Simulation summary

[r2SCAN] BaO₆RhRu (P312, #149), evaluated at temperature T = 600 K: median mean free path of heat-carrying phonons = 5.6 nm, median group speed of heat-conducting phonon modes = 2.6 km s⁻¹, κ-weighted median phonon relaxation time = 2.9 ps
[r2SCAN] Mn₃Se₆Ti (R3, #146), evaluated at temperature T = 300 K: median mean free path of heat-carrying phonons = 17 nm, median group speed of heat-conducting phonon modes = 2.0 km s⁻¹, κ-weighted median phonon relaxation time = 7.5 ps
[r2SCAN] La₂S₆ScV (P2₁/c, #14), evaluated at temperature T = 300 K: median mean free path of heat-carrying phonons = 30 nm, median group speed of heat-conducting phonon modes = 2.4 km s⁻¹, κ-weighted median phonon relaxation time = 12 ps
[r2SCAN+U] AgCrF₆Zn (P3̄1c, #163), evaluated at temperature T = 300 K: median mean free path of heat-carrying phonons = 6.2 nm, median group speed of heat-conducting phonon modes = 1.8 km s⁻¹, κ-weighted median phonon relaxation time = 3.5 ps
[r2SCAN+U] CaCoFeF6 (P42nm), at 300 K: median mean free path of heat-carrying phonons = 7.4 nm, median group speed of heat-conducting phonon modes = 2.6 km s⁻¹, κ-weighted median phonon relaxation time = 2.4 ps
[r2SCAN+U] Al₂GeNiO₆ (R3, #146), evaluated at temperature T = 600 K: median mean free path of heat-carrying phonons = 30 nm, median group speed of heat-conducting phonon modes = 4.9 km s⁻¹, κ-weighted median phonon relaxation time = 5.6 ps
[r2SCAN] tetragonal yttrium disilicide, evaluated at temperature T = 300 K: median mean free path of heat-carrying phonons = 8.1 nm, median group speed of heat-conducting phonon modes = 2.9 km s⁻¹, κ-weighted median phonon relaxation time = 2.5 ps
[r2SCAN] EuLi₂O₄Si (P3₁21, #152), evaluated at temperature T = 300 K: median mean free path of heat-carrying phonons = 41 nm, median group speed of heat-conducting phonon modes = 3.0 km s⁻¹, κ-weighted median phonon relaxation time = 14 ps